crystal	symmetry	case	theory	result
BaCuSe2	P4/nmm	-	MACE-MPA-0 (machine-learned potential)	shear modulus (VRH average) 13.97 GPa; modulus of elasticity (Hill average) 37.78 GPa; C11 63.01 GPa; C12 44.80 GPa; C13 23.14 GPa; C33 75.76 GPa
PbBrI	No. 62	(1 0 0)-oriented surface, 8.7 Å thick film	r²SCAN	γ_surf 0.10 J m-2